Q: What does PBEsol+DMFT give for Hf3V2Se9Te in P3m1?
A: The largest local d moment surviving at long times in the paramagnet is 1.283 μB and the largest instantaneous d-electron local moment is 2.173 μB.

Task: estimate the DFT (r2SCAN) result for F substituting for S in rock-salt ScS in Fm-3m (1 in 16) (remark: doubtful: a label or description may not fit the structure that was computed).
Answer: average distance from the dopant site to its 6 nearest neighbors 2.577 Å

Q: What does DFT (PBEsol) give for a Pb_Sn center (6-fold site) in Sn6V6Gd in P6/mmm, No. 191 (1 in 18)?
A: The substitution energy E_sub is 0.92 eV.

Q: What does OFR2 give for an Y_In center (11-fold site) in In3Pd2 in P-3m1, No. 164 (1 in 18) (remark: doubtful: it includes the strain energy of another functional's geometry)?
A: The substitution energy E_sub is -0.57 eV.